Computed values

At the DFT (r2SCAN) level, AgGa(SeO4)2 (C2/m, #12) shows a root-mean-square displacement of Ag along one axis at 0 K of 0.052 angstrom, a root-mean-square displacement of Ga along one axis at 0 K of 0.040 angstrom, a root-mean-square displacement of Se along one axis at 0 K of 0.036 angstrom and a root-mean-square displacement of O along one axis at 0 K of 0.064 angstrom.
At the DFT (r2SCAN) level, K3LiIrO4 (C2/c, #15) (for T = 300 K) shows a third- to second-order force ratio F3/F2 in percent at classical thermal displacements of 23, a 4ph percentage of the scattering rate of heat-carrying modes of 21 and a Wigner coherence term as a percentage of total κL of 20.
At the HSE06 + SOC level, negative charge carriers (e⁻) in SrSnOTe (Pnma, #62) shows a maximum PF/τ at 300 K of 17 ×10¹⁰ W/(m K² s), a maximum PF/τ at 600 K of 46 ×10¹⁰ W/(m K² s) and a maximum PF/τ at 900 K of 71 ×10¹⁰ W/(m K² s).
According to DFT (r2SCAN), alpha-Ce2S3 (Pnma) (at 600 K) has a median free path ℓ of the phonons that carry heat of 8.6 nm, a median vg (heat carriers) of 2.4 km s⁻¹ and a κ-weighted median phonon relaxation time of 3.5 ps.